We ran HSE06 on r²SCAN geometries on a Zn atom (bonded to 4 O; 3.08 Å from the defect) at interstitial H (charge -1; as a hydroxyl; nearest metals Zn at 2.4 Å, Zn at 2.5 Å, Zn at 2.6 Å, In at 2.8 Å and Zn at 3.1 Å) in amorphous In-Ga-Zn-O (In:Ga:Zn = 1:1:2) (remark: such values missed their lab check; a learned potential made the glass; it may ionize in a larger cell; metals trap two of the electrons, and in HSE06 such forms are almost never as stable as charge +1) and found that its quadrupole coupling C_Q of ⁶⁷Zn is 14.7 MHz.

When a Zn atom (bonded to 5 O; 3.98 Å from the defect) at an O vacancy (charge 0; the missing O was bonded to 2 In and 2 Zn; nearest metals Zn at 1.8 Å, In at 1.9 Å, Zn at 2.2 Å, In at 2.5 Å and In at 2.9 Å) in amorphous In-Ga-Zn-O (In:Ga:Zn = 2:1:2) is calculated with LAK on r²SCAN geometries (remark: such values missed their lab check; a learned potential made the glass; it may ionize in a larger cell), the quadrupole coupling C_Q of ⁶⁷Zn is 11.8 MHz.

We ran LAK on r²SCAN geometries on a Zn atom (bonded to 4 O; 3.02 Å from the defect) at interstitial H (charge -1; as a hydroxyl; nearest metals Zn at 2.5 Å, Zn at 2.6 Å, In at 2.7 Å, Ga at 3.0 Å and Zn at 3.0 Å) in amorphous In-Ga-Zn-O (In:Ga:Zn = 1:3:6) (remark: such values missed their lab check; a learned potential made the glass; it may ionize in a larger cell; metals trap two of the electrons, and in HSE06 such forms are almost never as stable as charge +1; includes a lasting rearrangement of the glass; the sign means little, as η is near 1) and found that its quadrupole coupling C_Q of ⁶⁷Zn is 20.1 MHz.

When a Zn atom (bonded to 4 O; 3.47 Å from the defect) at an O vacancy (charge +2; the missing O was bonded to 2 In, 1 Ga and 1 Zn; nearest metals In at 2.4 Å, In at 2.5 Å, Zn at 2.6 Å, Ga at 2.8 Å and Zn at 2.9 Å) in amorphous In-Ga-Zn oxide (In:Ga:Zn = 2:1:3) is calculated with LAK on r²SCAN geometries (remark: such values missed their lab check; a learned potential made the glass), the quadrupole coupling C_Q of ⁶⁷Zn is -8.9 MHz.

We ran LAK on r²SCAN geometries on a Zn atom (bonded to 5 O at 1.89 to 2.37 Å) in amorphous In-Ga-Zn-O (In:Ga:Zn = 2:2:1) (defect-free, melt-quenched sample 7) (remark: such values missed their lab check; a learned potential made the glass; the sign means little, as η is near 1) and found that its quadrupole coupling C_Q of ⁶⁷Zn is -26.1 MHz.

We ran r2SCAN on a Zn atom (bonded to 4 O; 2.57 Å from the defect) at interstitial H (charge +1; as a hydroxyl; nearest metals Zn at 2.5 Å, Zn at 2.5 Å, Zn at 2.5 Å, Zn at 2.6 Å and Zn at 2.7 Å) in amorphous In-Zn-O with In:Zn = 1:5 (remark: such values missed their lab check; a learned potential made the glass) and found that its quadrupole coupling C_Q of ⁶⁷Zn is 17.4 MHz and its field-gradient asymmetry η is 0.64.

When a Zn atom (with a share of the trapped electrons; neighbours O at 1.94, 2.06 and 2.33 Å; nearest metal Zn at 2.44 Å; 2.71 Å from the defect) at interstitial H (charge -1; as a hydroxyl; nearest metals Zn at 2.2 Å, Zn at 2.4 Å, Zn at 2.4 Å, In at 2.6 Å and Zn at 2.7 Å) in amorphous In-Zn oxide (In:Zn = 1:3) is calculated with LAK on r²SCAN geometries (remark: such values missed their lab check; a learned potential made the glass; it may ionize in a larger cell; metals trap two of the electrons, and in HSE06 such forms are almost never as stable as charge +1; includes a lasting rearrangement of the glass), the quadrupole coupling C_Q of ⁶⁷Zn is -25.5 MHz and the field-gradient asymmetry η is 0.82.

We ran LAK on r²SCAN geometries on a Zn atom (bonded to 4 O; 3.66 Å from the defect) at interstitial H (charge -1; as H on metal; nearest metals In at 1.7 Å, In at 3.1 Å, In at 3.3 Å, Ga at 3.6 Å and Zn at 3.7 Å) in amorphous In-Ga-Zn oxide (In:Ga:Zn = 3:1:2) (remark: such values missed their lab check; a learned potential made the glass; usually not the lowest form at this charge) and found that its quadrupole coupling C_Q of ⁶⁷Zn is 28.2 MHz.

We ran HSE06 on r²SCAN geometries on a Zn atom (bonded to 3 O; 3.21 Å from the defect) at an O vacancy (charge 0; the missing O was bonded to 1 In and 2 Ga; nearest metals Ga at 1.5 Å, In at 1.9 Å, Ga at 2.7 Å, Zn at 3.2 Å and Zn at 3.3 Å) in reduced-density amorphous InGaZnO4 (ρ = 4.75 g cm⁻³) (remark: such values missed their lab check; a learned potential made the glass) and found that its quadrupole coupling C_Q of ⁶⁷Zn is 52.6 MHz.

We ran LAK on r²SCAN geometries on a Zn atom (bonded to 4 O; 3.25 Å from the defect) at interstitial H (charge +1; as a hydroxyl; nearest metals Ga at 2.4 Å, Ga at 2.5 Å, Zn at 2.8 Å, Zn at 2.9 Å and Zn at 3.3 Å) in amorphous Ga-Zn-O with Ga:Zn = 2:1 (remark: such values missed their lab check; a learned potential made the glass; includes a lasting rearrangement of the glass) and found that its quadrupole coupling C_Q of ⁶⁷Zn is -10.0 MHz.

We ran LAK on r²SCAN geometries on a Zn atom (bonded to 4 O; 3.29 Å from the defect) at an O vacancy holding one H (charge -1; as H on metal; the missing O was bonded to 1 In, 1 Ga and 1 Zn; nearest metals Ga at 1.4 Å, In at 1.8 Å, Zn at 2.2 Å, In at 3.2 Å and Zn at 3.3 Å) in amorphous In-Ga-Zn-O (In:Ga:Zn = 4:2:3) (remark: such values missed their lab check; a learned potential made the glass; it may ionize in a larger cell; metals trap two of the electrons, and in HSE06 such forms are almost never as stable as charge +1) and found that its quadrupole coupling C_Q of ⁶⁷Zn is -22.2 MHz.

When a Zn atom (bonded to 5 O at 1.97 to 2.43 Å) in amorphous Ga-Zn-O with Ga:Zn = 1:1 (defect-free, melt-quenched sample 1) is calculated with LAK on r²SCAN geometries (remark: such values missed their lab check; a learned potential made the glass), the quadrupole coupling C_Q of ⁶⁷Zn is -8.0 MHz.

When a Zn atom (bonded to 4 O; 3.56 Å from the defect) at interstitial H (charge -1; as a hydroxyl; nearest metals Zn at 2.4 Å, Zn at 2.5 Å, In at 2.7 Å, Zn at 2.9 Å and Zn at 3.3 Å) in amorphous In-Ga-Zn oxide (In:Ga:Zn = 5:1:6) is calculated with r2SCAN (remark: such values missed their lab check; a learned potential made the glass; it may ionize in a larger cell; metals trap two of the electrons, and in HSE06 such forms are almost never as stable as charge +1), the quadrupole coupling C_Q of ⁶⁷Zn is 23.1 MHz and the field-gradient asymmetry η is 0.85.

We ran HSE06 on r²SCAN geometries on a Zn atom (bonded to 4 O; 2.66 Å from the defect) at interstitial H (charge -1; as a hydroxyl; nearest metals In at 2.5 Å, Zn at 2.7 Å, Zn at 2.7 Å, Zn at 2.7 Å and Zn at 2.7 Å) in amorphous In-Ga-Zn-O (In:Ga:Zn = 1:1:4) (remark: such values missed their lab check; a learned potential made the glass; metals trap two of the electrons, and in HSE06 such forms are almost never as stable as charge +1; includes a lasting rearrangement of the glass; the sign means little, as η is near 1) and found that its quadrupole coupling C_Q of ⁶⁷Zn is -23.4 MHz.

We ran HSE06 on r²SCAN geometries on a Zn atom (bonded to 5 O; 2.29 Å from the defect) at interstitial H (charge -1; as a hydroxyl; nearest metals Zn at 2.3 Å, Ga at 2.4 Å, In at 2.6 Å, In at 2.6 Å and In at 2.9 Å) in amorphous In-Ga-Zn oxide (In:Ga:Zn = 10:1:1) (remark: such values missed their lab check; a learned potential made the glass; it may ionize in a larger cell; metals trap two of the electrons, and in HSE06 such forms are almost never as stable as charge +1; includes a lasting rearrangement of the glass) and found that its quadrupole coupling C_Q of ⁶⁷Zn is -29.4 MHz.

When a Zn atom (bonded to 4 O; 3.66 Å from the defect) at an O vacancy (charge 0; the missing O was bonded to 2 In, 1 Ga and 1 Zn; nearest metals In at 1.8 Å, In at 1.9 Å, Ga at 2.2 Å, Zn at 2.5 Å and Ga at 3.6 Å) in amorphous In-Ga-Zn-O (In:Ga:Zn = 1:3:2) is calculated with LAK on r²SCAN geometries (remark: such values missed their lab check; a learned potential made the glass), the quadrupole coupling C_Q of ⁶⁷Zn is 23.0 MHz.

We ran HSE06 on r²SCAN geometries on a Zn atom (bonded to 5 O; 3.29 Å from the defect) at interstitial H (charge -1; as H on metal; nearest metals In at 1.9 Å, In at 1.9 Å, In at 2.9 Å, Zn at 3.3 Å and Ga at 3.4 Å) in amorphous In-Ga-Zn oxide (In:Ga:Zn = 2:1:1) (remark: such values missed their lab check; a learned potential made the glass; usually not the lowest form at this charge) and found that its quadrupole coupling C_Q of ⁶⁷Zn is -23.1 MHz.

When a Zn atom (bonded to 4 O at 1.93 to 2.01 Å) in amorphous In-Ga-Zn-O (In:Ga:Zn = 1:2:1) (defect-free, melt-quenched sample 1) is calculated with LAK on r²SCAN geometries (remark: such values missed their lab check; a learned potential made the glass), the quadrupole coupling C_Q of ⁶⁷Zn is -15.1 MHz.

When a Zn atom (bonded to 3 O; to 4 O without the defect; 1.77 Å from the defect) at an O vacancy (charge 0; the missing O was bonded to 2 In and 2 Zn; nearest metals In at 1.4 Å, Zn at 1.8 Å, Zn at 2.6 Å, In at 2.6 Å and Zn at 3.1 Å) in amorphous In-Ga-Zn-O (In:Ga:Zn = 5:1:3) is calculated with r2SCAN (remark: such values missed their lab check; a learned potential made the glass), the quadrupole coupling C_Q of ⁶⁷Zn is -6.6 MHz and the field-gradient asymmetry η is 0.44.

We ran LAK on r²SCAN geometries on a Zn atom (bonded to 4 O; 3.24 Å from the defect) at interstitial H (charge +1; as a hydroxyl; nearest metals In at 2.6 Å, Ga at 2.6 Å, In at 2.8 Å, In at 3.1 Å and In at 3.1 Å) in amorphous In-Ga-Zn-O (In:Ga:Zn = 3:2:1) (remark: such values missed their lab check; a learned potential made the glass; includes a lasting rearrangement of the glass) and found that its quadrupole coupling C_Q of ⁶⁷Zn is 18.4 MHz.

When a Zn atom (bonded to 4 O; 3.83 Å from the defect) at an O vacancy (charge 0; the missing O was bonded to 2 Ga and 1 Zn; nearest metals Ga at 1.5 Å, Ga at 1.6 Å, Zn at 2.0 Å, Zn at 2.7 Å and Zn at 3.6 Å) in amorphous Ga-Zn-O with Ga:Zn = 1:2 is calculated with HSE06 on r²SCAN geometries (remark: such values missed their lab check; a learned potential made the glass), the quadrupole coupling C_Q of ⁶⁷Zn is -23.8 MHz.

We ran LAK on r²SCAN geometries on a Zn atom (bonded to 4 O; 3.44 Å from the defect) at an O vacancy (charge 0; the missing O was bonded to 4 Zn; nearest metals Zn at 1.5 Å, Zn at 1.7 Å, Zn at 2.0 Å, Zn at 2.1 Å and Zn at 2.8 Å) in amorphous Ga-Zn oxide (Ga:Zn = 1:5) (remark: such values missed their lab check; a learned potential made the glass) and found that its quadrupole coupling C_Q of ⁶⁷Zn is 18.9 MHz.

We ran r2SCAN on a Zn atom (bonded to 4 O; 3.94 Å from the defect) at an O vacancy (charge +2; the missing O was bonded to 3 In and 1 Zn; nearest metals Zn at 2.1 Å, In at 2.2 Å, In at 2.5 Å, In at 2.7 Å and Zn at 3.4 Å) in amorphous In-Zn-O with In:Zn = 1:1 (remark: such values missed their lab check; a learned potential made the glass) and found that its quadrupole coupling C_Q of ⁶⁷Zn is -7.4 MHz and its field-gradient asymmetry η is 0.19.

When a Zn atom (neighbours O at 1.91, 1.92 and 1.96 Å; H at 1.78 Å; nearest metal In at 2.97 Å; 1.78 Å from the defect) at an O vacancy holding two H (charge 0; as two H on metals; the missing O was bonded to 2 In and 2 Zn; nearest metals Zn at 1.9 Å, In at 2.1 Å, In at 2.2 Å, Zn at 3.0 Å and Zn at 3.3 Å) in amorphous In-Zn-O with In:Zn = 1:2 is calculated with r2SCAN (remark: such values missed their lab check; a learned potential made the glass), the quadrupole coupling C_Q of ⁶⁷Zn is 22.6 MHz and the field-gradient asymmetry η is 0.66.